DFT results

r²SCAN on r²SCAN+rVV10 geometries gives a Zr atom (in Cl3Zr; bonded to 3 Cl, and to 3 O of the surface) of reacted ZrCl4 (split into Cl3Zr (on Hf and O) and Cl (on Hf)) on hydroxylated monoclinic HfO2(-111), with 2.3 terminal OH and 2.3 bridging OH per nm² (coverage 0.76 per nm²) (remark: other products may be lower) an initial-state Bader charge of Zr (no core hole) of 2.50 e, a Bader charge of Zr with the core hole (hole charge included) of 2.47 e and a change in adsorbate Bader electron population from the ground state to the core-hole state (overestimates electron transfer) of 0.51. r²SCAN+rVV10 predicts that the reaction Hf(NMe2)4 → Hf(NMe2)3* + NMe2* (Hf(NMe2)4 = tetrakis(dimethylamido)hafnium) at a full inhibitor layer of hexamethyldisilazane (bound by SiMe3(NHSiMe3) → Si2C6H18N* + ½ H2; 2.0 per nm²) on bare W(110) (1.48 nm² cell) (remark: not checked against measurements; from a constrained structure, not a true saddle; the inhibitors move aside, over an unknown barrier) has an E_TS relative to the separated reactants of 2.89 eV, a reaction barrier from the adsorbed state of 3.56 eV and a shift of the transition-state energy by the inhibitor, inhibited less uninhibited surface, each at its best site of 6.47 eV. RPBE ΔSCF on r²SCAN+rVV10 geometries gives an O atom (bonded to 2 H, and to Mo of the surface) of intact adsorbed H2O on bare Mo(110) (coverage 0.89 per nm²) (remark: not checked against measurements; at best metastable, as a reacted form is lower) an E_B(O 1s) + Φ(adsorbate-free surface) − E_B(O 1s of O bonded to 2 H in gas-phase H2O) of -1.91 eV. DD-RSH-CAM predicts that vanadium (V, which isn't a vacancy) on Zn's site in ZnInGaO4 (space group R3m) (remark: this method missed its lab check on levels) has a spectral width of the emission at T = 300 K (e⁻ capture, initial q = +3) of 0.84 eV. transition-state theory on optB88-vdW//r²SCAN+rVV10 predicts that the reaction N-H* + MoO2Cl2 → N-MoO2Cl* + HCl at a full inhibitor layer of pivalic acid (bound by tBuCOOH + NH2* → C5H9O2* + NH3; 3.4 per nm²), less one molecule per cell, on non-crystalline Si3N4 with 4.3 surface NH2 and 4.3 surface NH per square nanometer (10 Pa gas pressure, 1.16 nm² cell) (remark: not checked against measurements; its edge-sharing tetrahedra may be unusually reactive; one patch of a glass that a learned potential made; the slab has a lower form; with estimated vibrations) has a log10 of the net turnover frequency in s⁻¹ at 250 °C, neglecting competing reactions of -4.8, a log10 of the net turnover frequency in s⁻¹ at 400 °C, neglecting competing reactions of -4.2 and a log10 of the net turnover frequency in s⁻¹ at 550 °C, neglecting competing reactions of -3.7. transition-state theory on optB88-vdW//r²SCAN+rVV10 predicts that the reaction Hf(NEtMe)4 → C12H31HfN4* + H* (by C-H scission; Hf(NEtMe)4 = tetrakis(ethylmethylamido)hafnium) at a full inhibitor layer of ethanol (bound by EtOH → C2H5O* + ½ H2; 5.7 per nm²) on bare Ru(0001) surface (10 Pa gas pressure, 1.57 nm² cell) (remark: not checked against measurements; an unconfirmed saddle; the inhibitors move aside, over an unknown barrier; with estimated vibrations) has an Arrhenius activation energy E_a with the adsorbed state as initial state, T = 250 °C of 1.61 eV, a log10 k_fwd (k_fwd in s⁻¹, adsorbed reactant) at 250 °C of -5.7 and a base-10 logarithm of the reactive sticking coefficient, 250 °C of -18.2. r²SCAN+rVV10 on rev-vdW-DF2 geometries gives an ordered monolayer of the phosphonic acid C10H6F17O3P (R-PO(OH)2 → RPO3H* + H*, R = 1H,1H,2H,2H-perfluorodecyl, H* on a surface anion) on bare α-Al2O3(0001) slab (remark: this kind of calculation missed its lab check; at one density or more, protons moved, so the layer isn't quite the equation's product; at one density or more, includes a rearrangement of the surface) a surface density that minimises the energy per adsorbed molecule (2.04, 2.56 and 3.41 compared) of 2.56 molecules/nm². RPBE-D3//r²SCAN+rVV10 gives adsorbed C2H2 on clean anatase-TiO2(101) (molecular adsorption, coverage 0.86 nm⁻²) an E_ad (negative values indicate attraction to the surface) of -0.47 eV. rev-vdW-DF2//r²SCAN+rVV10 predicts that an inhibitor layer of pinacolborane (bound by HBpin + H* → BC6H12O2* + H2) on a-SiO2 with an OH site density of 4.1 sites/nm² (cell footprint 1.45 nm²) (remark: r2SCAN+rVV10 missed its lab check on layers' densities and losses; one patch of a glass that a learned potential made; sensitive to the site; the slab has a lower form; this layer may not form) has a saturation density of molecules, until sites are exhausted or further molecules bind over 1.0 eV more weakly than the first of 2.8 molecules per nm². ωB97M-V//ωB97X-D3(BJ) gives an intermediate of the gas-phase ligand exchange RhCp(CO)2 + AlCl3 → RhCl(CO)2 + AlCpCl2 (singlet state, after bond formation but before bond cleavage) (remark: not checked against measurements) an enthalpy change from the free reactants at 298 K of -30.1 kJ/mol. CCSD(T)//ωB97X-D3(BJ) predicts that the gas-phase dissociative electron attachment e⁻ + Mo(CO)2(CNMe) → Mo(CO)2⁻ + CNMe (CNMe: methyl isocyanide) (remark: not checked against measurements; some of this molecule's thresholds have a large triples correction) has a 0 K thermochemical threshold energy of 1.09 eV. r²SCAN with HSE06 band edges + a hydrogenic model with r²SCAN's band mass gives substitutional chlorine on the selenium site (Cl_Se) in zinc-blende ZnSe (at the chemical-potential limit giving the lowest formation energy, Δμ(Cl) = -2.07 eV, Δμ(Se) = -1.7 eV (elemental references)) (remark: not checked against measurements) an energy of formation for net charge 0 with the electron chemical potential at the VBM of 1.44 eV.